Simulation summary

* W2Sn3O9 (C2, no. 5): r2SCANh (remark: without LO-TO splitting) top optical phonon 957 cm⁻¹